crystal	symmetry	case	functional	remark	specific surface energy [J m⁻²]
O₈Pb₃Sr₂(100) surface	#12	-	r²SCAN	-	0.75
FePd₈(411) surface	#139	-	r²SCAN	-	1.73
La4Ti3O12	R-3	(10-17) surface	r²SCAN+rVV10	-	1.35
ordered CdTe₀.₇₅Se₀.₂₅(100) surface	#25	-	r²SCAN+rVV10	-	0.39
La₁₂Ni₆Pb(211) surface	#204	spin-paired calculation	r²SCAN	-	0.86
Ba3Au2Sn3	Cmcm	(021) surface	r²SCAN	-	0.61
double perovskite CoIrLa₂O₆(010) surface	-	-	r²SCAN	-	1.42
YAlC	Cmcm	(130) surface	r²SCAN+rVV10	-	1.53
Cu₅P₃Sr(130) surface	#63	-	r²SCAN	-	0.82
BBa₃BiO₃(101̄2) surface	#194	-	r²SCAN+rVV10	-	0.78
OSc₂Sn(010) surface	#62	-	r²SCAN	-	0.97
CuInS₄Sn(110) surface	#74	-	r²SCAN	may be polar	0.51
GePdSm(210) surface	#62	-	r²SCAN	-	1.26
Mg₂O₈Sn₃(101̄3) surface	#186	-	r²SCAN	may be polar	1.25
HoIrSi3	I4mm	(213) surface	r²SCAN	-	1.44
ordered ZnSe₀.₈S₀.₂(210) surface	#82	-	r²SCAN+rVV10	-	0.58
Hf₂ScSn(111) surface	#123	-	r²SCAN	-	1.39
Co₅Ga₄Mn(101̄1) surface	#166	-	r²SCAN	-	2.06
Cs₂O₁₂W₃Zr(201̄) surface	#5	-	r²SCAN+rVV10	-	0.72
(NO2)PtF6	Cmmm	(011) surface	r²SCAN+rVV10	-	0.26
Pd₁₂Te(112̄0) surface	#148	-	GGA-PBEsol	-	1.65
As₂S₄Sr(001) surface	#1	-	r²SCAN+rVV10	may be polar	0.29
BHo₂Pt₈(001) surface	#38	-	r²SCAN	-	1.25
Sc3Se	Cmcm	(001) surface	r²SCAN	-	1.17
CsTlMnCl4	P21/m	(10-1) surface	r²SCAN+U+rVV10	-	0.17
Pd13Te2	C2/m	(100) surface	r²SCAN	-	1.30
Cr₂MgNb₂S₈(121) surface	#44	-	r²SCAN	-	0.58
CN₂Zr₆(21̄1̄1) surface	#162	-	r²SCAN	-	1.64
La2GaN3	C2/c	(10-1) surface	r²SCAN	-	1.07
Sc3Se4	Cmmm	(111) surface	r²SCAN	-	0.64
LuFe4B	P6/mmm	(10-11) surface	r²SCAN	-	2.37
Ga₁₁Se₁₆(001) surface	#115	-	r²SCAN	-	0.23